r²SCAN predicts that ScGaN2 [P3m1] (-4.5% uniaxial strain along [1-100]) has a volume of 13 Å³/atom.

rev-vdW-DF2 predicts that MoCo2Au2 [P-3m1, trigonal] has a volume of 15 Å³/atom.

LDA predicts that ordered Sn0.75Ge0.25 [C2/m, monoclinic] has a volume of 30 Å³/atom.

HSEsol gives GeSi6C [R3m] a volume of 18 Å³/atom.